DFT results

crystal	system	method	remark	result
a free-standing (-111) film of 5 cation layers cut from monoclinic (P21/c) ZrO2	with 4 × (O added as a peroxide) on each face per 44 Å² cell	r2SCAN on r2SCAN+rVV10 geometries	not checked against measurements	surface energy (mean of both faces, relative to the crystal and free O2 at 0 K) 2.09 J m-2; E_form from bulk monoclinic P21/c and free molecular O2 at 0 K 577.8 meV per cation; reaction energy per O added to the bare film as a peroxide from O2 (negative if favourable) 0.655 eV; absolute value of the vacuum-level discontinuity across the film 0.00 eV
free-standing (100) slab of nonpolar orthorhombic (Pbcn) Hf0.5Zr0.5O2 with 6 cation layers	indexing cell: 4.9 × 5.7 × 5.2 Å, cation order: alternating Hf/Zr planes, biaxial strain: +1.5%, adsorbates: none	PBEsol on r2SCAN+rVV10 geometries	not checked against measurements	surface energy (mean of both faces, relative to the equally strained crystal) 1.73 J m-2; E − E_bulk(monoclinic P21/c, unstrained) 702.8 meV per cation; energy of the corresponding bulk at the same strain with respect to unstrained monoclinic (P21/c) bulk 153.8 meV per cation; absolute value of the vacuum-level discontinuity across the film 0.00 eV
a free-standing (-101) film of 8 cation layers cut from monoclinic (P21/c) HfO2	with 1 × (3 O replaced by 2 N) on each face per 35 Å² cell	LDA on r2SCAN+rVV10 geometries	not checked against measurements	surface energy (mean of both faces, relative to the crystal and free NH3 and H2O at 0 K) 3.77 J m-2; excess energy over the bulk monoclinic (P21/c) polymorph and free NH3 and H2O molecules at 0 K 1020.2 meV per cation; reaction energy per 3 O replaced by 2 N in the bare film, consuming NH3 and releasing H2O (negative if favorable) 4.451 eV; absolute value of the vacuum-level discontinuity across the film 0.00 eV